DFT results

Mg2 Pd3 Sc4 Zn3 in Imm2, #44 / r2SCAN / mean Mg–neighbor distance (8 nearest neighbors): 2.855 angstrom